Interstitial C in Zn4SeS3 (P-43m) (an ordered alloy) was studied in r2SCAN meta-GGA (remark: the spin is unsure; a lower state may be missing), where its local magnetic moment on the C atom in charge state -1, within its PAW sphere equals 0.40 Bohr magnetons.